Computed values

When Al2PtIr2FeTi2 (P-4m2) is calculated with optB88-vdW, the net spin moment is 0.06 μB/atom.

When Ba3Mg2As4 (C2/m) (at 3 GPa) is calculated with PET-OMAD-S+D3(BJ) (machine-learned potential), the frequency of the lowest Γ-point optical mode (negative values denote imaginary frequencies) is 76.32 1/cm.

When Au5Ta (C2/m) ((001) biaxial strain, ε = -1.5%) is calculated with EAM (force field) (remark: doubtful: it relaxed to a cell whose proportions differ from the given one's by over 8%), the volume per atom is 17.3 Å³ per atom.

We ran PET-OMAD-S (machine-learned potential) on InHg2CuTe4 (I-42m) and found that its volume per atom is 32.1 Å³ per atom.